Computed values

Compound & Space group & System & Theory & Remark & Result \\
\hline
K$_{2}$PbSe$_{2}$O$_{8}$ & R$\bar{3}$m & - & MACE-MPA-0 (machine-learned potential) & - & highest Γ-point phonon frequency of the simulation cell 824.9 cm^-1 \\
Ba$_{2}$Sb$_{2}$O$_{2}$Te$_{3}$ & C2/m & - & r2SCAN & - & highest Γ-point phonon frequency of the simulation cell 582.8 cm^-1 \\
CuAuHgSiSe$_{4}$ & I$\bar{4}$ & - & r2SCAN & - & highest Γ-point phonon frequency of the simulation cell 387.5 cm^-1 \\
ordered Ba$_{0.5}$Sr$_{0.5}$F & C2/m & - & PBEsol & - & highest Γ-point phonon frequency of the simulation cell 280.8 cm^-1 \\
ordered In$_{0.75}$Ga$_{0.25}$P$_{0.5}$Sb$_{0.5}$ & Cm & - & r2SCAN & - & highest Γ-point phonon frequency of the simulation cell 331.4 cm^-1 \\
ordered CdSe$_{0.5}$S$_{0.5}$ & Cmmm & - & PBEsol & - & highest Γ-point phonon frequency of the simulation cell 294.0 cm^-1; mixing energy relative to CdS and CdSe in the P42/mnm structure 2.676 meV/atom \\
BaRh$_{2}$Cd & R$\bar{3}$m & - & PET-OMat-S (machine-learned potential) & - & highest Γ-point phonon frequency of the simulation cell 201.2 cm^-1 \\
ordered Cu$_{2}$ZnSiSe$_{2.5}$S$_{1.5}$ & P1 & - & HSE06 & - & highest Γ-point phonon frequency of the simulation cell 497.0 cm^-1; mixing energy relative to Cu$_{2}$ZnSiS$_{4}$ and Cu$_{2}$ZnSiSe$_{4}$ in the Pmn21 structure 1.754 meV/atom \\
ordered BiSbSTe$_{0.5}$Se$_{1.5}$ & Cm & - & r2SCAN+D3(BJ) & - & highest Γ-point phonon frequency of the simulation cell 250.5 cm^-1; mixing energy relative to BiSbSTe$_{2}$ and BiSbSSe$_{2}$ in the C2/m structure -9.085 meV/atom \\
LaMo$_{2}$C$_{2}$ & I4/mmm & - & r2SCAN & doubtful & highest Γ-point phonon frequency of the simulation cell 548.2 cm^-1 \\
Li$_{2}$YScI$_{8}$ & C2/m & - & r2SCAN+D3(BJ) & - & highest Γ-point phonon frequency of the simulation cell 271.3 cm^-1; mixing energy relative to LiYI$_{4}$ and LiScI$_{4}$ in the P2/m structure 1.928 meV/atom \\
Sr$_{2}$Cu$_{3}$AgTe$_{4}$ & C222 & - & HSE06 & - & highest Γ-point phonon frequency of the simulation cell 145.6 cm^-1 \\
Cd3Se2S & Cmc21 & - & PBEsol & - & highest Γ-point phonon frequency of the simulation cell 275.3 cm^-1; mixing energy relative to CdS and CdSe in the P63mc structure 1.807 meV/atom \\
Fr3AtI2Br3Cl3 & Cm & - & r2SCAN & - & highest Γ-point phonon frequency of the simulation cell 234.7 cm^-1; mixing energy relative to FrIBrCl and FrAtBrCl in the R3m structure 0.095 meV/atom \\
CaMg3La2 & P4/mmm & - & PET-OMat-S (machine-learned potential) & - & highest Γ-point phonon frequency of the simulation cell 198.4 cm^-1 \\
PbCdSn2Te4 & Pmmm & - & LDA & - & highest Γ-point phonon frequency of the simulation cell 118.4 cm^-1 \\
Li2ZnSc2Se4S & Cm & - & r2SCAN & - & highest Γ-point phonon frequency of the simulation cell 386.4 cm^-1 \\
MoP$_{2}$ & P$\bar{6}$m2 & - & r2SCAN & - & highest Γ-point phonon frequency of the simulation cell 549.0 cm^-1 \\
NbCo$_{2}$Si$_{2}$ & I4/mmm & - & SevenNet-0 (machine-learned potential) & - & highest Γ-point phonon frequency of the simulation cell 517.3 cm^-1 \\
Mn$_{3}$HgTe$_{4}$ & P1 & uniaxially strained by -1.5% along [010] & PET-OMat-S (machine-learned potential) & - & highest Γ-point phonon frequency of the simulation cell 181.4 cm^-1 \\
KCaI2Br & Cmcm & - & HSE06 & - & highest Γ-point phonon frequency of the simulation cell 195.5 cm^-1; mixing energy relative to KCaBr$_{3}$ and KCaI$_{3}$ in the Cmcm structure -3.418 meV/atom \\
HgCd2TeSe2 & Cm & - & Stillinger-Weber (force field) & - & highest Γ-point phonon frequency of the simulation cell 241.9 cm^-1 \\
AsSeI & P2$_{1}$/m & - & r2SCAN+D3(BJ) & - & highest Γ-point phonon frequency of the simulation cell 248.9 cm^-1 \\
In$_{3}$AsN$_{2}$ & Cmc2$_{1}$ & - & r2SCAN & - & highest Γ-point phonon frequency of the simulation cell 531.9 cm^-1; mixing energy relative to InN and InAs in the P63mc structure 83.20 meV/atom \\
Ir$_{2}$AsPO$_{8}$ & Imm2 & - & PBEsol & doubtful & highest Γ-point phonon frequency of the simulation cell 818.0 cm^-1 \\
ordered HgSe$_{0.75}$S$_{0.25}$ & P$\bar{4}$3m & - & PBEsol & - & highest Γ-point phonon frequency of the simulation cell 235.8 cm^-1; mixing energy relative to HgSe and HgS in the F$\bar{4}$3m structure 3.558 meV/atom \\
ordered LiAlS$_{1.5}$Se$_{0.5}$ & C2 & - & r2SCAN+D3(BJ)-ATM & - & highest Γ-point phonon frequency of the simulation cell 440.2 cm^-1 \\
Mg$_{4}$MoTeO$_{10}$ & Amm2 & - & MACE-MPA-0 (machine-learned potential) & - & highest Γ-point phonon frequency of the simulation cell 791.6 cm^-1 \\
CuAgGa4As2Te4 & C222 & - & r2SCAN & - & highest Γ-point phonon frequency of the simulation cell 247.4 cm^-1; mixing energy relative to CuGa$_{2}$AsTe$_{2}$ and AgGa$_{2}$AsTe$_{2}$ in the I$\bar{4}$m2 structure 7.557 meV/atom \\
Ag2AuSF2 & C2/c & - & SevenNet-0 (machine-learned potential) & doubtful: it relaxed to a cell whose proportions differ from the given one's by over 8% & highest Γ-point phonon frequency of the simulation cell 257.3 cm^-1; mixing energy relative to Ag$_{3}$SF$_{2}$ and Au$_{3}$SF$_{2}$ in the Immm structure -27.27 meV/atom \\
ordered CuGa$_{0.5}$Al$_{0.5}$O$_{2}$ & I$\bar{4}$ & - & SevenNet-0 (machine-learned potential) & - & highest Γ-point phonon frequency of the simulation cell 679.5 cm^-1 \\
wurtzite GaN & P6$_{3}$mc & - & PBEsol & - & highest Γ-point phonon frequency of the simulation cell 677.9 cm^-1 \\